crystal; symmetry; case; functional; remark; result
magnesium oxide; Fm-3m; Ga substitutional on Mg neighboring a Ti substitutional on Mg, charge -1, spin 1, about C2v symmetry, nucleus: O with 5 Mg at 2.03 to 2.11 Å and 1 Ti at 2.20 Å, 2.2 Å from the atom with the most spin, mean of 2 alike; DD-PBE0 on HSE06 geometries; -; "a_iso(¹⁷O) 0.43 MHz; anisotropic ¹⁷O hyperfine coupling constant b (A∥ = a + 2b) 1.80 MHz; ¹⁷O quadrupolar coupling constant C_Q -0.41 MHz; site spin magnetisation (Voronoi-cell integration) 0.057 electrons"
Si2N2O; Cmc21; Au migration by the interstitial mechanism, path: the lowest for long-range travel along one line, charge -1; DFT (r2SCAN); "a rival form or path lies close; not checked against measurements"; "migration volume ΔV_m = ∂E_m/∂P 2.7 Å³; slope of migration energy vs. tensile biaxial strain in the (001) plane -67 meV/%; strain derivative of the migration barrier for uniaxial stress along [100] (tensile strain positive) -22 meV/%"
otherwise adsorbate-free GaN(10-10) surface; -; "reaction Ga(CH3)3(g) + NH2* → NH(Ga(CH3)2)* + CH4(g) (exchange with a surface group; the two bonds swap partners) at a surface Ga atom, H on an adjacent N, 1.32 nm² surface cell"; RPBE//r2SCAN+rVV10; not checked against measurements; "binding energy before reaction (negative if bound) -0.45 eV; reaction energy with both reactants and products at infinite separation -0.61 eV; reaction energy to the adsorbed product state, referenced to the separated reactants, before desorption -0.42 eV; energy required to desorb the gaseous product -0.19 eV"
amorphous In2O3; -; "O atom (bonded to 4 In; 2.90 Å from the defect) at interstitial H (charge +1; as a hydroxyl; nearest metals In at 2.4 Å, In at 2.4 Å, In at 2.5 Å, In at 2.7 Å and In at 3.5 Å)"; DFT (r2SCAN); "not checked against measurements; a learned potential made the glass; the structure isn't a minimum in HSE06; without the cell's charged background, about 0.2 eV higher per unit of positive charge; with the core hole its sign may differ"; "initial-state chemical shift of the O 1s binding energy from its mean in the defect-free film 0.19 eV; initial-state O 1s core-level binding energy shift relative to the same atom in the defect-free structure 0.11 eV"